Simulation summary

Task: estimate the r2SCAN+rVV10 result for CH6GeI3N3 (P21/c).
Answer: mean Ge Bader volume 19.8 Å3, mean C Bader volume 4.5 Å3, mean N Bader volume 17.6 Å3, mean H Bader volume 3.5 Å3 and mean I Bader volume 50.3 Å3

Task: estimate the DFT (r2SCAN) result for Ir9Ti2Sc (P4/mmm).
Answer: 3d orbital population per Sc atom (occupied states) 2.0, occupied Sc 3d band centre relative to EF -2.69 eV, 3d orbital population per Ti atom (occupied states) 2.8, occupied Ti 3d band centre relative to EF -2.59 eV, 5d orbital population per Ir atom (occupied states) 7.9 and occupied Ir 5d band centre relative to EF -3.17 eV

Q: What does DFT (r2SCAN) give for AlPdHf2 (P4/nmm)?
A: The interband contribution to ε2 at 3 eV is 11 and the interband contribution to ε2 at 5 eV is 9.4.

Task: estimate the hybrid DFT (HSE06) result for C11H11BrO2 (P-1).
Answer: calculated bandgap 3.57 eV

Task: estimate the DFT (r2SCAN) result for Al2Pd7Ba3 (R-3m).
Answer: R at λ = 450 nm 50 %, R at λ = 550 nm 49 %, R at λ = 633 nm 50 % and R at λ = 650 nm 51 %

Task: estimate the r2SCAN+U result for CoV3P4O16 (P1).
Answer: modulus of rigidity (G) 51.8 GPa, modulus of elasticity 118 GPa, lateral contraction ratio ν 0.14, mass per unit volume 3.60 g/cm³, bulk modulus under hydrostatic loading 55.0 GPa and universal anisotropy index A^U 0.32

Task: estimate the DFT (r2SCAN) result for Zn2Ni2Y (I4/mmm).
Answer: unscreened free-carrier plasma energy ħω_p 4.40 eV, smallest principal Drude plasma energy ħω_p 2.85 eV, energy of the lowest plasmon mode 13.30 eV, plasmonic FOM (−Re ε/Im ε) at 633 nm 0.57, solar absorptance αs (opaque) 33 % and VLT (10 nm film) 30 %

Task: estimate the DFT (r2SCAN) result for PdPt2Au (R-3m).
Answer: volume per atom 15.7 Å^3/atom

Task: estimate the DFT (r2SCAN) result for GaRh2SrGe (P4/nmm).
Answer: interband contribution to ε2 at 0.5 eV 43, interband contribution to ε2 at 0.75 eV 62, interband contribution to ε2 at 1 eV 37, interband contribution to ε2 at 1.25 eV 25, interband contribution to ε2 at 1.5 eV 22 and interband contribution to ε2 at 2 eV 15

Task: estimate the r2SCAN+U result for TaTi3Sr4O12 (Im-3m).
Answer: spontaneous magnetization 0.045 T and electron spin polarisation at εF 60 %

Q: What does r2SCAN+rVV10 give for AuPbRbS2 (Cmme)?
A: The heat of formation is -0.68 eV atom⁻¹.

Q: What does DFT (r2SCAN) give for CdHgAgY (F-43m)?
A: The interband contribution to ε2 at 3 eV is 11 and the interband contribution to ε2 at 5 eV is 7.0.

Task: estimate the DFT (r2SCAN) result for PdRh2V2 (P4/mbm).
Answer: mean V Bader volume 9.6 Å3, mean Rh Bader volume 17.0 Å3 and mean Pd Bader volume 17.7 Å3

Q: What does r2SCAN+rVV10 give for Sc2Te3 (C2/c)?
A: The D(EF) with spin-orbit interaction is 0.011 per eV per atom.

Q: What does hybrid DFT (HSE06) give for Pb2TiO7Se2ClF (P21)?
A: The calculated bandgap is 3.74 eV.
In the lab, it shows a band gap of 3.34 eV (monoclinic).

Q: What does DFT (r2SCAN) give for Al2BaO4 (P212121)?
A: The Vzz at the Ba nucleus is 10.4 ×10²¹ V/m², the EFG asymmetry (Ba) is 0.82, the Ba quadrupolar coupling magnitude is 59.1 MHz and the highest Ba NQR frequency is 32.7 MHz.

Task: estimate the DFT (r2SCAN) result for Pt2IrRh4Fe (P2/m).
Answer: largest on-site spin moment (sphere-integrated) 3.32 μB

Q: What does DFT (r2SCAN) give for Li2BeSiO4 (C2221)?
A: The heat of formation is -2.82 eV atom⁻¹.

Task: estimate the DFT (r2SCAN) result for BaCePt2As2 (P-3m1).
Answer: interband contribution to ε2 at 3 eV 7.4 and interband contribution to ε2 at 5 eV 6.7

Q: What does r2SCAN+rVV10 give for PbTe (P63/mmc)?
A: The 6s orbital population per Pb atom (occupied states) is 1.9, the centre of gravity of the occupied Pb 6s states with respect to the top of the valence band is -7.77 eV, the 6p orbital population per Pb atom (occupied states) is 1.8, the 5s orbital population per Te atom (occupied states) is 1.8, the centre of gravity of the occupied Te 5s states with respect to the top of the valence band is -10.77 eV and the 5p orbital population per Te atom (occupied states) is 4.4.

Q: What does r2SCAN+rVV10 give for Rb3Ho2YS6 (C2/m)?
A: The a-axis electron effective mass is 0.49 mₑ, the effective mass of electrons along the crystallographic b axis is 0.49 mₑ and the electron effective mass perpendicular to the ab plane is 0.67 mₑ.

Task: estimate the r2SCAN+U result for PuMg2K3Cl9 (P-3m1).
Answer: mean Bader effective charge QB of K 0.90 e, mean Bader effective charge QB of Mg 1.75 e, mean Bader effective charge QB of Pu 1.57 e and mean Bader effective charge QB of Cl -0.86 e

Task: estimate the r2SCAN+rVV10 result for WO2Cl2 (Pmc21).
Answer: hole density-of-states effective mass 4.2 mₑ, VB effective density of states at 300 K 2.2e+20 per cm³ and valence-band separation Ev1 − Ev2 0.00 eV

Q: What does r2SCAN+rVV10 give for CuK5O2Se (P4/mmm)?
A: The E above hull is 0.0 meV atom⁻¹, the cohesive energy Ec is 3.16 eV atom⁻¹ and the mass per unit volume is 2.56 g/cm³.

Q: What does DFT (r2SCAN) give for AgCuZr (P-6m2)?
A: The Cu quadrupolar coupling magnitude is 22.2 MHz, the highest Cu NQR frequency is 11.1 MHz, the Vzz at the Ag nucleus is 9.36 ×10²¹ V/m² and the EFG asymmetry (Ag) is 0.00.

Q: What does DFT (r2SCAN) give for Al2IrBa (R-3m)?
A: The D(EF) with spin-orbit interaction is 0.62 per eV per atom.

Q: What does DFT (r2SCAN) give for Pd5Ba2Ge4 (Cmce)?
A: The 4p orbital population per Ge atom (occupied states) is 3.0 and the occupied Ge 4p band centre relative to EF is -3.21 eV.

Q: What does r2SCAN+U give for MnCaTeO6 (P-31c)?
A: The Mn quadrupolar coupling magnitude is 6.33 MHz, the highest Mn NQR frequency is 1.90 MHz, the Vzz at the Te nucleus is 3.79 ×10²¹ V/m², the EFG asymmetry (Te) is 0.02, the Vzz at the O nucleus is -9.48 ×10²¹ V/m² and the EFG asymmetry (O) is 0.91.

Task: estimate the r2SCAN+rVV10 shifted to the HSE06 gap result for PrTl3S3 (P21/m) (remark: 4f levels left out).
Answer: calculated onset–gap separation (E_onset − E_gap) 0.50 eV, absorption threshold for vertical transitions at α = 10 μm⁻¹ 2.77 eV, coefficient of direct absorption for 589 nm light 0.097 per μm and ideal solar conversion efficiency of a 0.5 micron thick PV cell without phonon-assisted absorption 13.2 %

Q: What does DFT (r2SCAN) give for SnNb4C2P (P-6m2)?
A: The unscreened free-carrier plasma energy ħω_p is 4.80 eV, the smallest principal Drude plasma energy ħω_p is 3.38 eV, the energy of the lowest plasmon mode is 20.72 eV, the solar absorptance αs (opaque) is 42 %, the VLT (10 nm film) is 23 % and the width of the photon-energy range with hyperbolic dispersion is 0.00 eV.

Q: What does DFT (r2SCAN) give for BaNdInO4 (P21/c)?
A: The valence-band separation Ev1 − Ev2 is 0.00 eV.

Q: What does DFT (r2SCAN) give for Sc3Ir2Ag (P4/mmm)?
A: The density of states at the Fermi level is 0.43 per eV per atom.